Computed values

## 3-monolayer-thick WS2 film stacked AbA/BcB/AbA, sites lettered from the bottom, anions in capitals, doped by two symmetric gates, carriers at 300 K, atoms held fixed, steps are vacuum above minus below, each extrapolated to the plane midway between the outermost atoms
rev-vdW-DF2 with spin-orbit coupling results
remark: the same calculation in r2SCAN+rVV10 missed its lab check
step in electrostatic potential with 3×10¹³ excess electrons per cm²: 0.0 mV

## nanosheet of InSe with 3 quadruple layers arranged as AbbA BccB CaaC, sites lettered from the bottom, anions in capitals, doped by two symmetric gates, carriers at 300 K, atoms held fixed, steps are vacuum above minus below, each extrapolated to the plane midway between the outermost atoms
rev-vdW-DF2 with spin-orbit coupling results
remark: the same calculation in r2SCAN+rVV10 missed its lab check
step in electrostatic potential with 3×10¹³ excess electrons per cm²: -29.1 mV

## H-type MoS2/WS2 heterobilayer with AbA/BaB stacking (bottom/top), sites lettered from the bottom, anions in capitals, strained to a common lattice, doped by two symmetric gates, carriers at 300 K, atoms held fixed, steps are vacuum above minus below, each extrapolated to the plane midway between the outermost atoms
rev-vdW-DF2 results
remark: the same calculation in r2SCAN+rVV10 missed its lab check
step in electrostatic potential with 3×10¹³ excess electrons per cm²: 161.4 mV

## van der Waals stack of two oppositely oriented HfS2 monolayers in the AbC AcB arrangement, sites lettered from the bottom, anions in capitals, doped by two symmetric gates, carriers at 300 K, atoms held fixed, steps are vacuum above minus below, each extrapolated to the plane midway between the outermost atoms
LDA results
remark: the same calculation in r2SCAN+rVV10 missed its lab check
step in electrostatic potential with 3×10¹³ excess electrons per cm²: 17.5 mV